{"compound": "amorphous HfO2 surface with an OH density of 6.7 nm⁻²", "system": "reaction O-[C5H10F3Si]* + Hf(NMe2)4 → O-Hf(NMe2)3* + [C5H10F3Si]NMe2 (Hf(NMe2)4 = tetrakis(dimethylamido)hafnium) at a full inhibitor layer of (dimethylamino)dimethyl(3,3,3-trifluoropropyl)silane (bound by SiMe2(C2H4CF3)(NMe2) + H* → SiC5H10F3* + C2H7N; 1.7 per nm²), surface cell area 1.19 nm²", "method": "r²SCAN+rVV10", "remark": "not checked against measurements; an unconfirmed saddle; one patch of a glass that a learned potential made; other bonds change too", "transition-state energy (relative to the separated reactants) [eV]": 0.50, "activation barrier (from the adsorbed state) [eV]": 1.30}
{"compound": "amorphous SiO2 surface with an OH density of 4.1 nm⁻²", "system": "reaction O-[C3H9Si]* + TiBr4 → O-TiBr3* + [C3H9Si]Br at a full inhibitor layer of (dimethylamino)trimethylsilane (bound by SiMe3(NMe2) + H* → SiC3H9* + C2H7N; 2.8 per nm²), surface cell area 1.45 nm²", "method": "ωB97M-V//r²SCAN+rVV10", "remark": "not checked against measurements; one patch of a glass that a learned potential made; the slab has a lower form", "transition-state energy (relative to the separated reactants) [eV]": 1.29, "activation barrier (from the adsorbed state) [eV]": 1.85, "reaction energy (from the separated reactants to the adsorbed products) [eV]": -0.32, "reaction energy (from the separated reactants to the separated products) [eV]": -0.29}
{"compound": "bare W(110) slab", "system": "reaction [C3H4F3S]* + MoCl5 → Cl* + [C3H4F3S]MoCl4* at a full inhibitor layer of CF3C2H4SH (bound by CF3C2H4SH → C3H4SF3* + ½ H2; 6.1 per nm²), less one molecule per cell,, in-plane cell area 1.48 nm², pressure of the gas 10 Pa", "method": "transition-state theory on rev-vdW-DF2//r²SCAN+rVV10", "remark": "not checked against measurements; from a constrained structure, not a true saddle; the reference layer relaxed to a lower form; the top may be a constrained point on the way into the layer; with estimated vibrations", "Arrhenius activation energy of the reaction from the adsorbed state (400 °C) [eV]": 1.42, "log10 of the rate constant of the reaction from the adsorbed state in s⁻¹ (400 °C)": 1.1, "log10 of the reverse rate constant in s⁻¹ (400 °C)": -16.2, "log10 of the reaction probability per collision (400 °C)": -13.6}
{"compound": "bare Ru(0001) slab", "system": "reaction TiBr4 → TiBr3* + Br* at a full inhibitor layer of aniline (bound by aniline → C6H6N* + ½ H2; 1.9 per nm²), surface cell area 1.57 nm²", "method": "optB88-vdW//r²SCAN+rVV10", "remark": "not checked against measurements; from a constrained structure, not a true saddle", "transition-state energy (relative to the separated reactants) [eV]": -3.29, "shift of the transition-state energy by the inhibitor (inhibited less uninhibited surface, each at its best site) [eV]": 0.30}
{"compound": "pristine TiN(100)", "system": "reaction ZrCp(NMe2)3 → Zr(C5H5)(NMe2)2* + NMe2* (ZrCp(NMe2)3 = (cyclopentadienyl)tris(dimethylamido)zirconium) at a full inhibitor layer of aniline (bound by aniline → C6H6N* + ½ H2; 4.5 per nm²), surface cell area 1.78 nm²", "method": "r²SCAN+rVV10", "remark": "not checked against measurements; from a constrained structure, not a true saddle; its electronic state is in doubt; the inhibitors move aside, over an unknown barrier", "activation barrier (from the adsorbed state) [eV]": 4.77}
{"compound": "bare Cu(111) slab", "system": "reaction [C6H4N3]* + Ru(tmm)(CO)3 → [C6H4N3]Ru(tmm)(CO)2* + CO (Ru(tmm)(CO)3 = tricarbonyl(trimethylenemethane)ruthenium) at a full inhibitor layer of benzotriazole (bound by benzotriazole → C6H4N3* + ½ H2; 4.7 per nm²), in-plane cell area 1.48 nm², pressure of the gas 10 Pa", "method": "transition-state theory on rev-vdW-DF2//r²SCAN+rVV10", "remark": "not checked against measurements; from a constrained structure, not a true saddle; the final products' energy is unknown; with estimated vibrations", "log10 of the net rate per site in s⁻¹, ignoring competing reactions (150 °C)": -48.4, "log10 of the net rate per site in s⁻¹, ignoring competing reactions (250 °C)": -39.4, "log10 of the net rate per site in s⁻¹, ignoring competing reactions (350 °C)": -33.2}
{"compound": "Si(100)-(2×1), with one NH2 and one H on each dimer, and every NH2 on the same side of the row", "system": "reaction [C4H9S]* + MoCl5 → Cl* + [C4H9S]MoCl4 at a full inhibitor layer of butanethiol (bound by BuSH + NH2* → C4H9S* + NH3; 3.4 per nm²), 1.18 nm² cell, gas at 10 Pa", "method": "transition-state theory on r²SCAN+rVV10", "remark": "not checked against measurements; with estimated vibrations", "log10 of the net rate per site in s⁻¹, ignoring competing reactions (250 °C)": -7.6, "log10 of the net rate per site in s⁻¹, ignoring competing reactions (400 °C)": -6.4, "log10 of the net rate per site in s⁻¹, ignoring competing reactions (550 °C)": -5.6}
{"compound": "bare Co(0001) slab", "system": "reaction C4H9S* → C4H9* + S* at a full inhibitor layer of butanethiol (bound by BuSH → C4H9S* + ½ H2; 6.1 per nm²), surface cell area 1.47 nm²", "method": "transition-state theory on optB88-vdW//r²SCAN+rVV10", "remark": "r2SCAN+rVV10 missed its lab check on layers' densities and losses; other bonds change too; the product can fall back, so it assumes a further step that takes 1 s; the products may lie far above their lowest places; with estimated vibrations", "log10 of the net rate per site in s⁻¹, ignoring competing reactions (150 °C)": -9.2, "log10 of the net rate per site in s⁻¹, ignoring competing reactions (250 °C)": -7.5}
{"compound": "β-Si3N4(0001) with 6.0 OH and 6.0 NH per nm², carrying the product of Mo(cht)(CO)3 → Mo(cht)(CO)2* + CO", "system": "reaction Mo(cht)(CO)2* + H2 → Mo(cht)(CO)2(H2) (which leaves the surface), 1.50 nm² cell, gas at 10 Pa", "method": "transition-state theory on rev-vdW-DF2//r²SCAN+rVV10", "remark": "not checked against measurements; the precursor's own reaction is doubtful; the slab has a lower form", "log10 of the net rate per site in s⁻¹, ignoring competing reactions (150 °C)": -4.0, "log10 of the net rate per site in s⁻¹, ignoring competing reactions (250 °C)": -2.6, "log10 of the net rate per site in s⁻¹, ignoring competing reactions (350 °C)": -1.5, "log10 of the net rate per site in s⁻¹, ignoring competing reactions (450 °C)": -0.8}